With optB88-vdW//rev-vdW-DF2, we obtain for the reaction CH₃OH* → CH₂OH* + H* on Ru(0001) precovered with 2.9 TMM per nm² (1.02 nm² cell, tmm: trimethylenemethane) (remark: not checked against measurements) a reaction energy for separately adsorbed reactants and products of 0.39 eV.

Calculations on the etch step SOCl2(g) → Cl (on 1 Sn) + SOCl (on 1 O and 1 Sn) (SOCl2 breaking its S-Cl bond) on clean rutile-type SnO₂(110) (cell area 1.29 nm²) with HSE06-D3(BJ)//r2SCAN+rVV10 (remark: not checked against measurements; sensitive to the slab's thickness) yield an E_rxn (product minus isolated reactants) of -2.91 eV.